At the r2SCAN+D3(BJ) level, a sheet of Sr2SnI6 (C2/m) (1 layer) shows a m_h* (harmonic average over directions) of 1.273 m0.

At the PET-OMat-S (machine-learned potential) level, a neutral Hg monovacancy (V_Hg) in BeHgS2 (No. 160) (28-atom host supercell, chemical potentials taken from the elemental phases) shows a formation energy E_f of 1.2 eV.